First-principles data

Formula & Symmetry & Case & Method & Remark & Result \\
\hline
HfSnGe$_2$O$_8$ & Cmmm, orthorhombic & - & PBEsol & without LO-TO splitting & highest optical phonon frequency at Γ 792 cm^-1 \\
Mg$_4$In$_2$N & I4$_1$/amd, tetragonal & neutral In vacancy (VIn), simulation box of 28 atoms & optB88-vdW & - & electronic density of states near the Fermi level (within about 0.4 eV) 0.244 states/eV per atom \\